DFT results

monoclinic manganese platinum selenide MnPt$_2$Se$_6$ in C2/m, no. 12, nanosheet, 1 layer by LDA -> electron affinity (EA) 5.06 eV
monoclinic barium calcium uranium oxide Ba$_2$CaUO$_6$(010) in P2$_1$/c, no. 14, 6.1 Å film by r²SCAN+D3(BJ) -> electron affinity (EA) 3.14 eV
tetragonal magnesium germanium nitride(110) in I$\bar{4}$2d, no. 122, 8.3 Å film by HSE06 -> electron affinity (EA) 3.02 eV
InGaS2 in C2/c, (001) surface, 11.9 Å film by r2SCAN -> electron affinity (EA) 3.66 eV
orthorhombic antimony oxysulfide(100) in Cmc2$_1$, no. 36, 3.9 Å film by HISS+SOC (remark: doubtful: the cells may differ in a second way, such as a distortion that only some of them made, so their differences needn't come from the stated change) -> electron affinity (EA) 3.93 eV
trigonal Al$_2$GaB$_3$N$_6$(10$\bar{1}$0) in P31m, no. 157, 4.3 Å film by r2SCAN -> electron affinity (EA) 2.78 eV
monoclinic Ag$_2$CdSiS$_3$Se(010) in Cm, no. 8, 15.7 Å film by PBEsol -> electron affinity (EA) 4.64 eV
copper molybdate-III(100) in P$\bar{1}$, no. 2, 4.6 Å film by PBEsol (remark: not the ground state) -> electron affinity (EA) 4.76 eV
monoclinic SrSbO$_2$Cl(010) in P2$_1$/m, no. 11, 8.3 Å film by SCAN+rVV10 -> electron affinity (EA) 2.20 eV
orthorhombic ordered CdS$_{0.6}$Se$_{0.4}$(010) in Imm2, no. 44, 10.5 Å film by PBEsol -> electron affinity (EA) 4.39 eV
K2HgTe2 in C2/m, (010) surface, 10.6 Å film by MS-PBEl -> electron affinity (EA) 2.62 eV
tetragonal cesium copper gold iodide Cs$_2$CuAuI$_6$(100) in I4/mmm, no. 139, 4.0 Å film by PBEsol -> electron affinity (EA) 4.96 eV